When the decomposition step of surface-bound cyclic C(CCH2)CCHCHCH to cyclic C(CCH)CCHCHCH plus adsorbed H on Ni/Si-terminated NiSi(111) is calculated with harmonic transition-state theory on optB88-vdW//rev-vdW-DF2 (remark: the same calculation in rev-vdW-DF2 missed its lab check on barriers), the log10(k_f/s⁻¹) at 200 °C is 3.5, the log10(k_f/s⁻¹) at 300 °C is 5.3, the log10(k_f/s⁻¹) at 400 °C is 6.6 and the log10 of the reverse reaction rate per site in s⁻¹ at unit coverages and 300 °C is 0.5.
When the reaction H* + H* → H2(g) (recombinative desorption) at neighbouring atoms of two dimers in one row (Si-H and Ge-H) on H-covered Si0.75Ge0.25(001)-2×1, strained to the lattice of Si (−1.0%) (2.36 nm² cell) is calculated with RPBE//r2SCAN+rVV10 (remark: not checked against measurements; one random arrangement of the alloy), the ΔE to the non-interacting products (reaction energy) is 1.77 eV, the energy change of reaction up to the adsorbed products is 1.79 eV and the desorption energy of the volatile product is -0.02 eV.